Computed values

formula, symmetry, system, theory, remark, result
the third transition state in the aqueous cleavage of the Si-N bond of SiF3-NHSiH3 (a cluster model of silicon nitride) by HF2⁻, -, "1 further explicit water, etchant at 1 mol/L, associative path; at this point: Si-N breaks", ωB97M-V/SMD//B3LYP-D4, -, Wiberg bond index of the Si–N bond to the leaving group 0.03; IAO charge on the central Si atom 2.05 e; intrinsic atomic orbital (IAO) charge of the departing nitrogen -1.03 e
monoclinic zirconia, -, "Ni incorporated on the Zr sublattice, charge +1, spin 1/2, about C1 symmetry, nucleus: O with 1 Ni at 1.93 Å and 2 Zr at 2.42 to 2.47 Å, with the most spin", PBEsol on HSE06 geometries, "a lower, rearranged state exists", ¹⁷O A_iso -26.8 MHz; anisotropic part b of the ¹⁷O hyperfine interaction (A∥ = a_iso + 2b) -92.8 MHz; eQV_zz/h at the ¹⁷O nucleus -7.06 MHz; site spin magnetisation (Voronoi-cell integration) 0.662 electrons
clean (110)-oriented molybdenum surface, -, "one impact of a neutral 75 eV Ar atom, perpendicular impact, aimed 0.87 Å laterally from a surface Mo at the very top and 0.84 Å from a deeper Mo 2.1 Å beneath the top, 0 K slab, at the instant of greatest force on the projectile", r2SCAN+rVV10 on r2SCAN geometries, "not checked against measurements; one trajectory, not a mean", PE vs. resting slab + distant projectile 33.46 eV
ruthenium, #194, "(0001) cleavage through a layer of substitutional Al on Ru sites, Γ_Al = 15.79 nm⁻² (1 per primitive 2D cell), cell charge q = 0, cleaved between atomic planes spaced by 2.13 Å", r2SCAN, -, traction at a rigid opening displacement of 2.2 Å 4.83 GPa
defect complex of an oxygen vacancy and an added fluorine atom near the a-Al2O3/a-InGaZn4O7 heterointerface, -, "z = 2.2 Å into amorphous InGaZn4O7, with z = 0 at interface 1", HSE06, one site in one model; a lower structure may be missing; not checked against measurements, "F binding energy relative to interstitial F 7.0 Å into a-InGaZn4O7, positive if bound, E_F at the VBM of a-InGaZn4O7 2.13 eV"
"clean, distorted cubic TaN(100) surface", -, "surface Ta atom (bonded to 5 N, and to Si of the adsorbate; 0.5 Å below the adsorbate-free surface's top heavy atom) beside intact adsorbed SiF4, surface coverage 0.65 nm⁻²", r2SCAN ΔSCF on r2SCAN+rVV10 geometries, "its lab check passed, but had no case like this; the thin slab distorts; the surface is metastable, as it has a lower form; partly dissociated, with a bond stretched by over 18%; the slab is probably too thin, so it may be 0.4 eV off", "XPS chemical shift of Ta 4f7/2 from the substrate component -0.26 eV; Ta 4f7/2 initial-state shift vs. the substrate line -0.35 eV; Ta 4f7/2 XPS shift due to final-state effects, measured from the substrate's own peak 0.09 eV"
LiF (100) surface, -, "ligand transfer F* + SiBr(CH3)3 → Br* + SiF(CH3)3, which hands Br to a top Li atom (originally bonded to 5 F), 1.18 nm² surface cell", RPBE//r2SCAN+rVV10, not checked against measurements; the product has a lower form, "E_rxn, isolated reactants to isolated products 1.06 eV; desorption energy of the product molecule 0.04 eV"
bilayer of WSiGeN4 (N-Ge-N-W-N-Si-N from the bottom) on MoSi2N4 in AbBcBbA AbBcBbA stacking, -, "site order bottom to top, uppercase = anion, coherently strained layers", HSE06-D3(BJ) on r2SCAN+rVV10 geometries, not checked against measurements, electrostatic potential step Δφ across the slab (vacuum above minus below) 560.9 mV
pre-abstraction complex for Ta(CH3)3Cl2 + F → Ta(CH2)(CH3)2Cl2 + HF (gas phase), -, 2S+1 = 2, ωB97M-V//ωB97X-D3(BJ), not checked against measurements, ΔH_298 with respect to the isolated reactants -307.9 kJ mol⁻¹
AlN (P63mc) at a doping level of 3.0×10²¹ cm⁻³ (6.25% substitution of N by Te), -, "neutral dopants on a regular lattice, r2SCAN cell of the dopant-free crystal, SOC off", LAK on r2SCAN geometries, not checked against measurements; the structure may be peculiar to so small a cell, "calculated E − E_VBM of the second-lowest majority-spin impurity band in the gap, band average 0.82 eV; calculated second-lowest majority-spin in-gap impurity band bottom above the VBM 0.15 eV; calculated second-lowest majority-spin in-gap impurity band, top above E_VBM 1.36 eV; filled fraction of the second-lowest in-gap impurity band (majority spin) 100 %; Te character of the second-lowest majority-spin impurity band in the band gap 46 %; weight of the second-lowest majority-spin in-gap impurity band on the atoms neighboring Te 12 %"
3C-SiC, F-43m, "Co on Si's site, 3C polytype, charge -2, spin 3/2, about Td symmetry, nucleus: C with 4 Si at 1.87 to 1.90 Å, 3.61 Å from the atom with the most spin, mean of 12 alike", DD-PBE0 on HSE06 geometries, -, isotropic ¹³C hyperfine coupling constant -0.11 MHz; anisotropic ¹³C HFC A_aniso (A∥ = A_iso + 2A_aniso) 0.32 MHz; site spin magnetisation (Voronoi-cell integration) 0.003 electrons
"thermal ALD of Cu on Cu(111) from Cu(dmap)2, then N2H4", -, "doses: 10 Pa for 2 s then 100 Pa for 10 s, with 5 s purges, dmap: 1-dimethylamino-2-propoxide", a mean-field microkinetic model on r2SCAN+rVV10//rev-vdW-DF2 (worse than guessing on published processes), "this model missed its lab check; deposition by the precursor itself is probably false at low temperatures; the precursor already loosens a ligand as it lands; the model has no sink for the precursor's carbon, so any that stays limits growth; unlimited, CVD-like growth from an endless supply of gas, with solid C favoured", net Cu GPC at 400 °C 120000 atoms/nm²